Calculated properties

At the r2SCAN on r2SCAN+rVV10 geometries level, a free-standing (100) slab of tetragonal (P42/nmc) HfO₂ with 8 cation layers (orientation given for a 3.6 × 3.6 × 5.2 Å bulk cell, top and bottom each with 2 × (O exchanged for 2 F) per 37 Å²) (remark: not checked against measurements; it may have no barrier to the lower form; rough, as the bare film leaves this phase; only metastable) shows an energy change from the bare film (per O replaced by 2 F, taking up HF and giving off H2O, negative if favorable) of -2.081 eV.
According to r2SCAN on r2SCAN+rVV10 geometries, a free-standing (100) film of 8 cation layers cut from tetragonal (P42/nmc) ZrO2 (indexed on a 3.6 × 3.6 × 5.2 Å cell, with 5 H2O taken up on each face per 37 Å² cell) (remark: the same calculation in r2SCAN+rVV10 missed its lab check; rough, as the bare film leaves this phase) has an energy change from the bare film (per H2O taken up, negative if favorable) of -0.961 eV.
At the PBEsol on r2SCAN+rVV10 geometries level, a free-standing (112) slab of tetragonal (P42/nmc) Hf₀.₅Zr₀.₅O₂ with 8 cation layers (indexing cell 3.6 × 3.6 × 5.2 Å, alternate-plane Hf/Zr order, substitution per face: 1 × (2 F for one O) per 37 Å²) (remark: not checked against measurements; the film left that phase as it relaxed, and what it became depends on the search; rough, as the bare film leaves this phase) shows an energy change from the bare film (per O replaced by 2 F, taking up HF and giving off H2O, negative if favorable) of -2.889 eV.